First-principles data

r²SCAN gives Sb on Si's site near the interface of SiO2 on Si0.75Ge0.25(001) strained to Si (1.7 Å into the amorphous SiO2 from interface 1, at a site bonded to 4 O) (remark: one site in one model; includes a wider rearrangement of the stack; the same calculation in HSE06 missed its lab check) a (0/-1) charge transition level above the VBM of Si0.75Ge0.25 of 0.41 eV. HSE predicts that a Si vacancy with added 2 H near the interface of pseudomorphic Si0.75Ge0.25 on Si(001) (Si0.75Ge0.25 side of interface 1, d = 3.4 Å) (remark: one site in one model; one charge is only metastable; this method missed its lab check) has a (-1/-2) charge transition level above the VBM of Si0.75Ge0.25 of 1.10 eV. TASK gives O_i near the HfO2/SiO2/Si0.75Ge0.25(001) interface (Si0.75Ge0.25 strained to Si) (0.0 Å into the Si0.75Ge0.25 from interface 1, the upper (001) face of Si0.75Ge0.25 against SiO2, bonded to 2 Si at charge 0, bonded to 2 Si at charge -2) (remark: one site in one model; one charge is only metastable; its rebonding leaves an atom further out short of a bond; the defect moves or rebonds away from this site; not converged with the cell's size; the same calculation in HSE06 missed its lab check) a (0/-1) charge transition level above the VBM of Si0.75Ge0.25 of 3.34 eV and a (0/-2) charge transition level above the VBM of Si0.75Ge0.25 of 2.09 eV.